Computed values

Compound	Symmetry	Functional	Result
V2Rh2Pd	Cmcm	GGA-PBE	lattice parameter a 13.76 Å; lattice parameter b 4.705 Å; c-axis lattice parameter 4.363 Å
AuSbTe2	P3m1, no. 156	GGA-PBE	calculated E_gap 0.00 eV